{"compound": "bond-breaking step MoBr4* → MoBr3* + bromine adatom on molybdenum (110) with a preadsorbed C2H5 density of 3.6 nm⁻²", "system": "supercell area of 1.12 nm²", "method": "rev-vdW-DF2", "remark": "this method missed its lab check on clean surfaces' barriers; the saddle has no imaginary mode on a rigid slab; an earlier saddle may be higher; further bonds break past the saddle", "energy of the transition state relative to the gas-phase reactant [eV]": -4.64}
{"compound": "conversion of adsorbed H2O to adsorbed OH plus adsorbed hydrogen on Ru(10-15) covered beforehand by 2.2 TMM per nm²", "system": "1.35 nm² cell, tmm: trimethylenemethane", "method": "r2SCAN+rVV10//rev-vdW-DF2", "remark": "the same calculation in rev-vdW-DF2 missed its lab check on clean surfaces' barriers; the layer has a lower arrangement that the search missed; counts from the reactant's rearranged layer; the search may have missed a lower arrangement of the layer; any barrier to entering the layer is left out", "energy of the transition state relative to the gas-phase reactant [eV]": -0.01}